DFT results

crystal, space group, system, method, remark, result
AlN, Fm-3m, at 10 GPa, LDA (VWN), doubtful: it includes the strain energy of another functional's geometry, enthalpy relative to the wurtzite structure -30.90 meV/atom
tetragonal ordered Si0.5Ge0.5, "I-4m2, #119", at 2 GPa, LDA+SOC, doubtful: it includes the strain energy of another functional's geometry, enthalpy relative to the wurtzite structure 151.9 meV/atom
zinc-blende indium mononitride, -, at 3 GPa, PBEsol, -, enthalpy relative to the wurtzite structure 11.21 meV/atom; shear modulus (Hill average) 46.38 GPa; Young's modulus (Hill average) 125.2 GPa